| compound | symmetry | system | theory | remark | result |
|---|---|---|---|---|---|
| WNiCa2O6 | No. 14 | - | r²SCAN+U | - | calculated least direct gap 3.43 eV; calculated band gap with spin-orbit coupling 3.31 eV |
| AlLa3O6 | No. 36 | point defect Si_Al, at the chemical potential limit most favorable to the defect | r²SCAN with HSE06 band edges | further charges may be stable | formation energy with Fermi level in mid gap -1.19 eV |
| AuK2Sb(100) slab | No. 63 | top layer K, then AuSb | r²SCAN+rVV10 | - | tensile surface stress averaged over directions 0.4 N/m |
| ZnBa2S3(001) slab | No. 62 | top layer Ba, then S, from the bulk band edges | HSE06 | - | electron affinity 0.75 eV |
| rock-salt ScAs(111) slab | - | top layer a half layer of Sc, then As | r2SCAN | - | work function 2.35 eV |
| ordered crystalline ZnGaInO4 | - | Li_i diffusion, q=+1 | r2SCAN | this method missed its lab check | migration barrier (along [0 1 0]) 0.35 eV |
| Si | - | Bi_Si–Sb_Si complex | HSE06 | - | net spin moment (charge +2) 0 μB; net spin moment (charge +1) 1 μB; net spin moment (charge 0) 0 μB |
| Al3ScC3 | No. 194 | point defect Mg_Sc | HSE06 | - | transition level above valence band (0/-1) 0.00 eV; transition level below conduction band (0/-1) 0.74 eV |
| GeAs2O4 | No. 14 | point defect O_i | r²SCAN with HSE06 band edges | further charges may be stable | transition level above valence band (0/-2) 1.93 eV; transition level below conduction band (0/-2) 2.05 eV |
| ordered Ga0.25Al0.75As | No. 215 | point defect V_Ga, at the chemical potential limit most favorable to the defect | r²SCAN with HSE06 band edges | - | formation energy with Fermi level in mid gap 3.03 eV |
| B-Ta2O5 | No. 15 | point defect H_i | r²SCAN with HSE06 band edges | - | unpaired electrons (charge +1) 0.00; unpaired electrons (charge 0) 1; unpaired electrons (charge -1) 0.00 |
| NiYSi3(131) slab | No. 65 | top layer NiSi3, then 2 Y | r2SCAN | - | work function 4.00 eV |
| MoNi4 | I4/m | (110) surface, ending in Ni over Ni and Mo | r2SCAN | - | surface energy 2.83 J/m² |
| monoclinic ZrO2 | No. 14 | Ge_Zr–Ge_Zr complex | PBE0 | - | binding energy (positive if they attract) (Ge_Zr(0) + Ge_Zr(+1) → Ge_Zr–Ge_Zr(+1)) 0.56 eV; binding energy (positive if they attract) (Ge_Zr(0) + Ge_Zr(0) → Ge_Zr–Ge_Zr(0)) 0.41 eV; binding energy (positive if they attract) (Ge_Zr(-2) + Ge_Zr(0) → Ge_Zr–Ge_Zr(-2)) 0.43 eV; binding energy (positive if they attract) (Ge_Zr(-2) + Ge_Zr(-2) → Ge_Zr–Ge_Zr(-4)) -0.38 eV |
| ZrY3O6(21-31) slab | No. 148 | top layer O, then 2 O, from the bulk band edges | HSE06 | - | electron affinity 2.39 eV |
| 2H-MoSe2 | P63/mmc | interstitial H, in the growth that favours it most | r²SCAN+rVV10 with HSE06 band edges | - | formation energy with Fermi level in mid gap 1.63 eV |
| coesite (SiO2) | No. 15 | point defect Al_Si, Wyckoff position 8f (0.22, 0.41, 0.46), at the chemical potential limit most favorable to the defect | r²SCAN with HSE06 band edges | further charges may be stable | formation energy with Fermi level at valence band top (charge +2) 2.32 eV; formation energy with Fermi level at valence band top (charge 0) 1.78 eV; formation energy with Fermi level at valence band top (charge -1) 4.12 eV |
| ordered Hf0.875Zr0.125O2 | No. 1 | point defect Hf_i | r²SCAN with HSE06 band edges | - | transition level above valence band (+4/+3) 3.91 eV; transition level below conduction band (+4/+3) 1.99 eV; transition level above valence band (+1/0) 4.32 eV; transition level below conduction band (+1/0) 1.59 eV |
| bismoclite (BiOCl) | - | vanadium at the bismuth position | HSE06 | further charges may be stable | transition level above valence band (+2/+1) 0.93 eV; transition level below conduction band (+2/+1) 2.65 eV; transition level above valence band (+1/0) 1.40 eV; transition level below conduction band (+1/0) 2.18 eV; transition level above valence band (0/-1) 3.10 eV; transition level below conduction band (0/-1) 0.48 eV |
| PtAgF6(10-1) slab | No. 2 | top layer a half layer of F, then F | r2SCAN | - | tensile surface stress averaged over directions 0.7 N/m |
| CaPtAs | I41md | (101) surface, ending in half a plane of Ca over Ca and As and, on the other side, ending in half a plane of Ca over Ca, Ca and Pt | r2SCAN | - | mean surface energy 1.07 J/m²; mean tensile surface stress averaged over directions 0.5 N/m |
| Mg6SeS5 | No. 12 | point defect Se_S, 4g (0, 0.33, 0) | r²SCAN with HSE06 band edges | - | transition level above valence band (+1/0) 0.22 eV; transition level below conduction band (+1/0) 3.32 eV |
| ordered CdSe0.5S0.5 | No. 115 | point defect V_Se | DD-RSH-CAM | further charges may be stable | transition level above valence band (+2/0) 1.49 eV; transition level below conduction band (+2/0) 0.78 eV |
| CaY2O4 | Cmcm | - | r²SCAN with HSE06 band edges | - | p type limit above valence band 1.87 eV; n type limit below conduction band -0.18 eV |
| Pd4Ti2HfSb4(001) slab | No. 121 | top layer a half layer of Pd, then Sb, from the bulk band edges | HSE06 | - | electron affinity 3.58 eV |
| alpha-Al2O3 | - | point defect Ni_i, at the chemical potential limit most favorable to the defect | r²SCAN with HSE06 band edges | - | formation energy with Fermi level in mid gap 5.38 eV |
| enargite Cu3AsS4 | - | point defect F_S, lattice site 2a (0 0.83 0.86), growth environment most favourable for its incorporation | r²SCAN with HSE06 band edges | further charges may be stable | formation energy with Fermi level in mid gap 0.80 eV |
| A15 IrTi3(100) slab | - | top layer Ti2Ir, then Ti and, on the other side, top layer Ti, then Ti2Ir | r2SCAN | - | mean surface energy 2.28 J/m²; mean tensile surface stress averaged over directions 1.6 N/m |
| BiCuHf | No. 51 | - | r²SCAN+rVV10 | - | calculated layer band gap 0.00 eV |
| Nb2SrO6 | No. 14 | point defect Nb_i | DD-RSH-CAM | further charges may be stable | transition level above valence band (+5/+3) 3.96 eV; transition level below conduction band (+5/+3) 1.66 eV; transition level above valence band (+3/+2) 4.30 eV; transition level below conduction band (+3/+2) 1.32 eV; transition level above valence band (+2/+1) 4.51 eV; transition level below conduction band (+2/+1) 1.10 eV |
| CoSb3 | Im-3 | neutral Sb vacancy, Sb-rich | r2SCAN | - | defect formation energy 2.93 eV |
| Mn2SrSb2(10-11) slab | No. 164 | top layer Mn, then Sb, from the bulk band edges | r²SCAN+rVV10 | - | electron affinity 3.22 eV |